Computed values

r2SCAN meta-GGA gives substitutional Na on the Ta site in ferroelectric TaLiO<sub>3</sub> (R3c, no. 161) (remark: this charge state isn't settled) a Bader charge of the Na atom (defect charge +1) of 0.86 e.